Calculated properties

When ScPt2In in Fm-3m is calculated with r2SCAN, the imaginary part of the interband dielectric function at 3 eV is 7.2 and the imaginary part of the interband dielectric function at 5 eV is 12.

We ran r2SCAN on Sc4Ni2RhGa in R-3m, No. 166 and found that its imaginary part of the interband dielectric function at 3 eV is 11 and its imaginary part of the interband dielectric function at 5 eV is 10.

When NiSe2 in P-3m1, No. 164 is calculated with r²SCAN+rVV10, the imaginary part of the interband dielectric function at 0.5 eV is 37, the imaginary part of the interband dielectric function at 0.75 eV is 40, the imaginary part of the interband dielectric function at 1 eV is 32, the imaginary part of the interband dielectric function at 1.25 eV is 34, the imaginary part of the interband dielectric function at 1.5 eV is 29 and the imaginary part of the interband dielectric function at 2 eV is 23.

We ran r2SCAN on MgZn3Ga in P21/m and found that its imaginary part of the interband dielectric function at 3 eV is 13 and its imaginary part of the interband dielectric function at 5 eV is 2.4.